When NbWSe4 (space group Cm) is calculated with r2SCAN+SOC, the density of states within about 0.2 eV of the Fermi level is 0.456 states/eV per atom.
We ran PBE on Pt4GeSi (space group C2/m) and found that its density of states within about 0.2 eV of the Fermi level is 0.256 states/eV per atom.